formula	symmetry	case	functional	remark	density of states within about 0.4 eV of the Fermi level [states/eV per atom]
ordered Sn0.375Ge0.375Si0.25	Pm, No. 6	substitutional Sb on the Sn site (next to 3 Ge and 1 Sn), 1 out of 12	r2SCAN	doubtful	0.151